Computed values

1. VCs₃Br₆ (space group R-3c, No. 167): r2SCAN+U+rVV10 Pugh ratio (K/G) 2.20, longitudinal sound velocity 2.18 km s⁻¹, transverse sound velocity 1.16 km s⁻¹, average sound velocity 1.29 km s⁻¹, θ_D 112 K, minimum lattice thermal conductivity 0.21 W m⁻¹ K⁻¹